Y6FeSn2 (space group P-62m), (10-10) surface, 20.9 Å film by HSE -> magnetic moment 0.12 μB/atom
Sn2MoHfSe8 (space group C2/m) by r2SCAN+rVV10 (remark: not the ground state) -> magnetic moment 0.16 μB/atom
RhMgSr2O6 (space group I4/m) by HSE (remark: not the ground state) -> magnetic moment 0.30 μB/atom
ScGdSi (space group I4/mmm), (100) face, film 4.2 angstroms in thickness by HSE -> magnetic moment 2.67 μB/atom
Ni4PtFeMn4, (110)-cut slab, ca. 9 Å thick, in the ordered crystal's own setting, outermost Mn sites occupied by Co by r²SCAN -> magnetic moment 2.05 μB/atom
GdCsSe2 (space group R-3m) by GGA-PBEsol -> magnetic moment 1.75 μB/atom
InPdU (space group P-62m) by r2SCAN+SOC -> magnetic moment 0.83 μB/atom; vs measured: saturation moment per atom 0.05 μB (Fe2P type, polycrystal, 4.2 K, spontaneous moment)
Cr2MnTeO8 (space group Cmmm), (100) face, film 9.5 angstroms in thickness by MS0 (remark: not the ground state) -> magnetic moment 0.64 μB/atom
Ni5Ge, (100)-cut slab, approximately 11 Å thick by r²SCAN -> magnetic moment 0.35 μB/atom
Sn3Fe13 (space group Pm-3m) by GGA-PBEsol -> magnetic moment 1.78 μB/atom
EuH2 (space group Pnma) by BEEF-vdW -> magnetic moment 2.33 μB/atom
CoTeBr (space group Pmmn), two-dimensional structure, 2-layer by LDA -> magnetic moment 0.00 μB/atom
SnMn3 (space group P63/mmc) by PBEsol+SOC -> magnetic moment 1.24 μB/atom
Co3Ti (space group I4/mmm), (100) face, film 3.6 angstroms in thickness by TASK (remark: doubtful) -> magnetic moment 0.77 μB/atom
Ru4AlGe5 (space group Amm2) by LDA -> magnetic moment 0.00 μB/atom
CoSc2Mg (space group P4/mmm), (110) face, film 8.8 angstroms in thickness by GGA-PBEsol -> magnetic moment 0.00 μB/atom
NiPt2Co (space group Pmm2) by GGA-PBEsol -> magnetic moment 0.81 μB/atom
SrMnSi, (100) film, about 10 Å thick (on the ordered crystal's own axes), with Ba for the outermost Sr by HSE -> magnetic moment 1.10 μB/atom
Ca2Mn3O8 (space group C2/m) by HSE (remark: not the ground state) -> magnetic moment 0.69 μB/atom
NiAl3Te4Br4 (space group P1) by rev-vdW-DF2 -> magnetic moment 0.07 μB/atom
Co3Nb (space group Pmmn) by r²SCAN -> magnetic moment 0.58 μB/atom; vs measured: Co3Nb (C15, Fd-3m): saturation moment per atom 0.128 μB
Al3NiCo3 (space group R3m), (11-20) face, film 4.0 angstroms in thickness by r²SCAN -> magnetic moment 0.86 μB/atom
CoFePd3Ni3 (space group P4mm) by LDA -> magnetic moment 0.97 μB/atom
Mn2YSi2 (space group I4/mmm) by vdW-DF-C09 -> magnetic moment 0.67 μB/atom
CoRuZrSc (space group P4mm), (110) face, film 4.5 angstroms in thickness by GGA-PBEsol -> magnetic moment 0.00 μB/atom
TaTiO4 (space group P2/c), (001) face, film 5.0 angstroms in thickness by optB88-vdW -> magnetic moment 0.09 μB/atom
WMoCr4S4Se8 (space group Cm) by TASK -> magnetic moment 0.44 μB/atom
SnVSe4 (space group C2/m), two-dimensional structure, 1L nanosheet by r2SCAN+D3(BJ) -> magnetic moment 0.19 μB/atom
IrCs4O4 (space group C2/m), (010) face, film 10.0 angstroms in thickness by r²SCAN -> magnetic moment 0.33 μB/atom
TiVO4 (space group Pmma), (100) surface, 3.8 Å film by r²SCAN -> magnetic moment 0.17 μB/atom
NbNiO4 (space group I41md), (110) face, film 9.3 angstroms in thickness by GGA-PBEsol -> magnetic moment 0.17 μB/atom
CrZnLa2O6 (space group R-3), (11-20) face, film 11.1 angstroms in thickness by r2SCAN+rVV10 -> magnetic moment 0.20 μB/atom